First-principles data

ωB97M-V/C-PCM//B3LYP-D4 gives the Ge wet-etch step modeled by Ge-Ge cleavage of the GeH<sub>2</sub>(GeH<sub>3</sub>)-GeH<sub>3</sub> cluster with F⁻(aq) (no further explicit waters, etchant at 1 mol/L, direct path with no adduct) (remark: this method missed its lab check; with so few waters the separated reactants lie too high, so the etchant seems too reactive) a G(reactant complex) − G(separated reactants) at 25 °C of 17.8 kJ/mol and a ΔG of the product complex vs. separated reactants (25 °C) of 55.3 kJ/mol.

ωB97M-V/C-PCM//B3LYP-D4 gives the aqueous cleavage of the Ge-S bond of Ge(OH)3-SGeH3 (a cluster model of sulfur-passivated germanium) by H3PO4 (3 further explicit waters, etchant at 1 mol/L, associative path) (remark: this method missed its lab check) a G(reactant complex) − G(separated reactants) at 25 °C of 24.3 kJ/mol.

PBE0-D3(BJ)/SMD//B3LYP-D4 gives the aqueous cleavage of the Al-N bond of Al(OH)2(H2O)-NHAl(OH)2(H2O) (a cluster model of AlN) by NH2OH (by its O) (3 further explicit waters, etchant at 1 mol/L, a path on which the metal first binds the new group) (remark: this method missed its lab check; includes the metal's uptake of water; the metal may hold too few waters; forms with a further bridge, which can be much lower, were left out) a G(reactant complex) − G(separated reactants) at 25 °C of -29.8 kJ/mol and a free energy of the Al–O bond-forming transition state TS1 relative to the isolated reactants at 25 °C of 19.4 kJ/mol.

ωB97M-V/C-PCM//B3LYP-D4 predicts that the aqueous-phase hydrolysis of the Si-O linkage by water in the Si(OH)<sub>2</sub>F-OSi(OH)<sub>3</sub> cluster representing SiO<sub>2</sub> (2 further explicit waters, in pure water, associative path) (remark: this method missed its lab check) has a G(reactant complex) − G(separated reactants) at 25 °C of 2.1 kJ/mol, a free energy of the Si–O bond-forming transition state TS1 relative to the isolated reactants at 25 °C of 31.0 kJ/mol, a ΔG for forming the first intermediate, an adduct, from the separate reactants at 25 °C of 33.7 kJ/mol, a relative Gibbs energy of the adduct INT2 (25 °C, separated reactants as zero) of 61.6 kJ/mol, a free energy of adduct intermediate IM3 with respect to the isolated reactants at 25 °C of 47.0 kJ/mol and a ΔG‡ of TS4 (Si–O bond scission) measured from the separated reactants at 25 °C of 48.6 kJ/mol.